Calculations on ThRhAl in P-62m with r2SCAN yield an absorption of a small sphere in water (400 to 700 nm) of 15 μm²/μm³ and an absorption of a small sphere in water (700 to 1350 nm) of 4.9 μm²/μm³. Calculations on the magnesium rhodium phosphide Mg2Rh12P7 in P-6, #174 with r2SCAN yield an absorption of a small sphere in water (400 to 700 nm) of 12 μm²/μm³ and an absorption of a small sphere in water (700 to 1350 nm) of 5.0 μm²/μm³. Calculations on intermetallic V2WIr3 in P4/mmm, #123 with r2SCAN yield an absorption of a small sphere in water (400 to 700 nm) of 7.5 μm²/μm³ and an absorption of a small sphere in water (700 to 1350 nm) of 4.8 μm²/μm³. With r2SCAN, we obtain for InTaSe2 in P-6m2 an absorption of a small sphere in water (400 to 700 nm) of 14 μm²/μm³ and an absorption of a small sphere in water (700 to 1350 nm) of 8.6 μm²/μm³. Calculations on the yttrium ruthenium boride Y2RuB10 in Pbam, #55 with r2SCAN yield an absorption of a small sphere in water (400 to 700 nm) of 11 μm²/μm³ and an absorption of a small sphere in water (700 to 1350 nm) of 4.8 μm²/μm³. Calculations on VMoCrMn in F-43m with r2SCAN yield an absorption of a small sphere in water (400 to 700 nm) of 7.4 μm²/μm³ and an absorption of a small sphere in water (700 to 1350 nm) of 3.7 μm²/μm³. With r2SCAN+rVV10, we obtain for La4GeTe3 in I4/mmm, #139 an absorption of a small sphere in water (400 to 700 nm) of 16 μm²/μm³ and an absorption of a small sphere in water (700 to 1350 nm) of 13 μm²/μm³. With r2SCAN, we obtain for the yttrium nickel telluride Y5Ni2Te in I4/mcm, #140 an absorption of a small sphere in water (400 to 700 nm) of 21 μm²/μm³ and an absorption of a small sphere in water (700 to 1350 nm) of 6.3 μm²/μm³. Calculations on the niobium nickel germanide Nb2NiGe2 in C2/m, #12 with r2SCAN yield an absorption of a small sphere in water (400 to 700 nm) of 12 μm²/μm³ and an absorption of a small sphere in water (700 to 1350 nm) of 4.5 μm²/μm³. With r2SCAN, we obtain for intermetallic Sc4Cu2AuZn in R-3m, #166 an absorption of a small sphere in water (400 to 700 nm) of 23 μm²/μm³ and an absorption of a small sphere in water (700 to 1350 nm) of 9.7 μm²/μm³. Calculations on Rh3Sc3GeAs2 in P-62m, #189 with r2SCAN yield an absorption of a small sphere in water (400 to 700 nm) of 12 μm²/μm³ and an absorption of a small sphere in water (700 to 1350 nm) of 5.8 μm²/μm³. With r2SCAN, we obtain for Mn2FeCo2IrAl2 in P-4m2 an absorption of a small sphere in water (400 to 700 nm) of 11 μm²/μm³ and an absorption of a small sphere in water (700 to 1350 nm) of 4.7 μm²/μm³. Calculations on the calcium lanthanum selenide CaLa6Se8 in Fm-3m, #225 with r2SCAN+rVV10 yield an absorption of a small sphere in water (400 to 700 nm) of 8.6 μm²/μm³ and an absorption of a small sphere in water (700 to 1350 nm) of 27 μm²/μm³. With r2SCAN, we obtain for Pd7P3 in R-3 an absorption of a small sphere in water (400 to 700 nm) of 20 μm²/μm³ and an absorption of a small sphere in water (700 to 1350 nm) of 5.6 μm²/μm³. Calculations on Ca4SiP in P4/mmm, #123 with r2SCAN yield an absorption of a small sphere in water (400 to 700 nm) of 9.5 μm²/μm³ and an absorption of a small sphere in water (700 to 1350 nm) of 2.5 μm²/μm³. With r2SCAN+rVV10, we obtain for Sr2HgBi2 in Cmc21 an absorption of a small sphere in water (400 to 700 nm) of 10 μm²/μm³ and an absorption of a small sphere in water (700 to 1350 nm) of 2.1 μm²/μm³.